Within r2SCAN meta-GGA, a Ga atom (bonded to 4 O; 3.77 Å from the defect) at an O vacancy (charge +2; the missing O was bonded to 3 In and 1 Zn; nearest metals In at 2.2 Å, In at 2.4 Å, Zn at 2.5 Å, In at 2.5 Å and Zn at 3.1 Å) in InGaZnO₄ (amorphous) (remark: such values missed their lab check; a learned potential made the glass) is found to have a ⁷¹Ga quadrupole coupling C_Q (eQV_zz/h) of -17.5 MHz and a quadrupolar asymmetry of 0.55.